- MoTaW14 (I-42m): r²SCAN electronic density of states near the Fermi level (within about 0.4 eV) 0.388 states/eV per atom, E_mix (ref. W7Mo and W7Ta, both P-4m2) -6.102 meV/atom
- GeSiCSn (P3m1): PET-OMAD-S (machine-learned potential) V/N 18.3 Å³ per atom